Calculated properties

r²SCAN+rVV10 predicts that the 197Au Mössbauer spectrum of Rb6Au2ICl3 (C2/m) has a quadrupolar splitting for Au of 0.30 mm/s, a V_zz at the Au nucleus of 2.83 ×10²¹ V/m² and a gold electric field gradient (EFG) asymmetry parameter of 0.25.
HSE06 gives a native Ge interstitial (Ge_i) in α-GeTe a trap level E_t − E_v (2+/0) of 0.23 eV, a trap depth E_c − E_t (2+/0) of 0.50 eV, a trap level E_t − E_v (0/-) of 0.57 eV and a trap depth E_c − E_t (0/-) of 0.15 eV.
r²SCAN+rVV10 gives Pb3HgI6Br2 (C2/m) a V_zz at the Hg nucleus of -7.08 ×10²¹ V/m², a mercury electric field gradient (EFG) asymmetry parameter of 0.30, a size of the Hg NMR quadrupolar coupling C_Q of 66.2 MHz and a highest ν_NQR(Hg) of 33.6 MHz.
r²SCAN+U gives YVO3 (P21/c) a B/G ratio of 2.10, a longitudinal sound velocity v_L of 7.66 km s⁻¹, a transverse acoustic velocity of 4.13 km s⁻¹, an average sound velocity of 4.61 km s⁻¹, a θ_D of 613 K and a minimum lattice thermal conductivity of 1.8 W/mK.
r²SCAN with HSE06 band edges predicts that S at the N position (S_N) in Al3O3N (R-3m) (defect formation energy minimized over growth conditions) has a formation energy (E_F = E_g/2) of 1.72 eV.
r2SCAN predicts that Al5As2PSe3 (Pmm2) has a square root of the per-axis mean-square displacement (MSD) of Al at 0 K of 0.052 Å, a square root of the per-axis mean-square displacement (MSD) of As at 0 K of 0.041 Å, a square root of the per-axis mean-square displacement (MSD) of P at 0 K of 0.049 Å and a square root of the per-axis mean-square displacement (MSD) of Se at 0 K of 0.045 Å.
r2SCAN predicts that Ca2La3Mg2 (Cmmm) has an unscreened plasma frequency of 2.62 eV, a r.m.s. Fermi speed of 3.02 ×10⁵ m/s, a ρ_0λ product of 23.3 ×10⁻¹⁶ Ω m², a ħω_p,min of 1.84 eV, a highest plasma frequency ω_p in any direction of 2.99 eV and a product of bulk resistivity and mean free path (ρ_0λ) along the optimal axis of 18.4 ×10⁻¹⁶ Ω m².
r2SCAN predicts that Ti3SiC2/H-terminated diamond(100) has a specific interface energy γ_i of 0.64 J/m2.